According to r2SCAN+rVV10, the reaction Si-CH3 + H2S → Si-SH + CH4 of one molecule with one Si-CH3 bond in amorphous hydrogenated silicon carbonitride (a-SiCN:H) containing 39 at.% hydrogen (Si₃₆N₂₂C₂₈H₅₄ model) (molecule alongside but not yet reacted, at one 1.88 Å bond between the attacked Si (bonded to 1 N, 3 C) and the leaving C (bonded to 3 H, 1 Si, at 106°, 112° and 116° to the bond), selected for its low transition state) (remark: the glass is a bond-switching model) has a Bader charge on the attacked Si atom of 2.85 e, a Bader charge on the leaving C atom of -0.74 e, a net atomic charge of the molecule's S from Bader analysis of 0.09 e and a partial charge (Bader) on the transferred H of -0.04 e. At the r2SCAN+rVV10 level, the reaction Si-O + HCl → Si-Cl + H-O of one molecule with one Si-O bond in amorphous SiO₂ with one OH group per six Si atoms (Si₃₆O₇₅H₆ model) (at one 1.61 Å bond picked for a low product, with the attacked Si bonded to 4 O, and the leaving O to 2 Si at an angle of 141° to the bond, at the transition state) (remark: the glass is a bond-switching model) shows a Bader charge on the attacked Si atom of 3.22 e, a Bader charge on the leaving O atom of -1.56 e, a net atomic charge of the molecule's Cl from Bader analysis of -0.69 e and a partial charge (Bader) on the transferred H of 0.65 e. At the r2SCAN+rVV10 level, the reaction Si-H + HF → Si-F + H2 of one molecule with one Si-H bond in amorphous hydrogenated silicon carbonitride (a-SiCN:H) containing 21 at.% hydrogen (Si₄₆N₃₂C₂₆H₂₈ model) (at one 1.47 Å bond picked for a low transition state, with the attacked Si bonded to 1 H, 2 N and 1 C, and the leaving H to 1 Si, before the molecule comes) (remark: the glass is a bond-switching model) shows a Bader charge on the attacked Si atom of 2.86 e and a Bader charge on the leaving H atom of -0.67 e. According to r2SCAN+rVV10, the reaction Si-Si + H2 → Si-H + H-Si of one molecule with one Si-Si bond in Si₄₀C₄₄H₆₀ model of a-SiC:H at 42 at% H (at one 2.41 Å bond picked as typical, with the attacked Si bonded to 3 C and 1 Si, and the leaving Si to 3 C and 1 Si at angles of 100°, 104° and 118° to the bond, before the molecule comes) (remark: the glass is a bond-switching model) has a Bader charge on the attacked Si atom of 2.09 e and a Bader charge on the leaving Si atom of 1.99 e. At the r2SCAN+rVV10 level, the reaction Si-O + H2O → Si-OH + H-O of one molecule with one Si-O bond in amorphous silicon oxycarbide with 9% C and no H (modelled as Si42C10O64) (at one 1.63 Å bond picked as typical, with the attacked Si bonded to 3 O and 1 C, and the leaving O to 2 Si at an angle of 139° to the bond, in the product) (remark: the glass is a bond-switching model; other bonds change too) shows a Bader charge on the attacked Si atom of 3.06 e, a Bader charge on the leaving O atom of -1.47 e, a net atomic charge of the molecule's O from Bader analysis of -1.56 e and a partial charge (Bader) on the transferred H of 0.65 e. According to r2SCAN+rVV10, the reaction Si-N + H2 → Si-H + H-N of one molecule with one Si-N bond in amorphous silicon nitride with 20 at.% incorporated H (SiN:H, simulated as Si₄₄N₆₂H₂₆) (at one 1.78 Å bond picked for a low product, with the attacked Si bonded to 4 N, and the leaving N to 3 Si at angles of 124° and 124° to the bond, before the molecule comes) (remark: the glass is a bond-switching model) has a Bader charge on the attacked Si atom of 3.05 e and a Bader charge on the leaving N atom of -2.28 e. According to r2SCAN+rVV10, the reaction Si-O + HF → Si-F + H-O of one molecule with one Si-O bond in a-SiOCN containing 11 at.% H (Si₄₀O₄₀N₁₈C₁₀H₁₄ cell) (at one 1.65 Å bond picked for a low transition state, with the attacked Si bonded to 1 O, 2 N and 1 C, and the leaving O to 2 Si at an angle of 121° to the bond, at the transition state) (remark: the glass is a bond-switching model; the highest of 2 saddles) has a Bader charge on the attacked Si atom of 3.04 e, a Bader charge on the leaving O atom of -1.55 e, a net atomic charge of the molecule's F from Bader analysis of -0.80 e and a partial charge (Bader) on the transferred H of 0.68 e. According to r2SCAN+rVV10, the reaction Si-O + HF → Si-F + H-O of one molecule with one Si-O bond in organosilicate glass (SiCOH) with CH3/Si = 1 (Si₂₂C₂₂O₃₃H₆₆ model) (with the unreacted molecule next to a single site chosen for low TS energy (bond length 1.63 Å, attacked Si bound to 3 O and 1 C, leaving O bound to 2 Si at 132° to the bond)) (remark: the glass is a bond-switching model) has a Bader charge on the attacked Si atom of 3.15 e, a Bader charge on the leaving O atom of -1.63 e, a net atomic charge of the molecule's F from Bader analysis of -0.80 e and a partial charge (Bader) on the transferred H of 0.76 e. At the r2SCAN+rVV10 level, the reaction Si-CH3 + HBr → Si-Br + CH4 of one molecule with one Si-CH3 bond in organosilicate glass (SiCOH) with two methyl groups to three Si (modelled as Si27C18O45H54) (at one 1.85 Å bond picked for a low transition state, with the attacked Si bonded to 3 O and 1 C, and the leaving C to 3 H and 1 Si at angles of 110°, 111° and 112° to the bond, in the product) (remark: the glass is a bond-switching model) shows a Bader charge on the attacked Si atom of 3.15 e and a net atomic charge of the molecule's Br from Bader analysis of -0.72 e. According to r2SCAN+rVV10, the reaction Si-O + HBr → Si-Br + H-O of one molecule with one Si-O bond in amorphous phase of SiO₂ (single typical site, bond length 1.6 Å, target Si coordination: 4 O, leaving O coordination: 2 Si, bond angle at O: 165°, molecule alongside but not yet reacted) (remark: a learned potential made the glass) has a Bader charge on the attacked Si atom of 3.26 e, a Bader charge on the leaving O atom of -1.65 e, a net atomic charge of the molecule's Br from Bader analysis of -0.18 e and a partial charge (Bader) on the transferred H of 0.19 e. At the r2SCAN+rVV10 level, the reaction Si-N + NH3 → Si-NH2 + H-N of one molecule with one Si-N bond in amorphous Si2N2O (at one 1.72 Å bond picked as typical, with the attacked Si bonded to 4 N, and the leaving N to 3 Si at angles of 118° and 128° to the bond, at the transition state) (remark: a learned potential made the glass; the attacked bond doesn't fully break) shows a Bader charge on the attacked Si atom of 3.12 e, a Bader charge on the leaving N atom of -2.15 e, a net atomic charge of the molecule's N from Bader analysis of -1.57 e and a partial charge (Bader) on the transferred H of 0.47 e.